Simulation summary

Within DFT-r2SCAN, an O atom (bonded to 3 In at 2.05 to 2.14 Å) in amorphous phase of In-Ga-Zn-O with 2:1:3 cation stoichiometry (melt-quench model no. 7, without defects) (remark: such values missed their lab check; a learned potential made the glass) is found to have a quadrupole coupling C_Q of ¹⁷O of 3.49 MHz and a field-gradient asymmetry η of 0.57.
An O atom (bonded to 1 In and 2 Ga; 3.54 Å from the defect) at an O vacancy with one H 4.3 Å away (charge -1; as H on metal; the missing O was bonded to 1 In and 2 Ga; the metals nearest to the vacant site are Ga at 1.6 Å, Ga at 1.7 Å, In at 1.8 Å, Ga at 2.7 Å and Ga at 4.2 Å) in indium gallium oxide (amorphous, 1 In per 1 Ga) was studied in DFT-r2SCAN (remark: such values missed their lab check; a learned potential made the glass; metals trap two of the electrons, and in HSE06 such forms are almost never as stable as charge +1), where its quadrupole coupling C_Q of ¹⁷O equals 5.69 MHz and its field-gradient asymmetry η equals 0.28.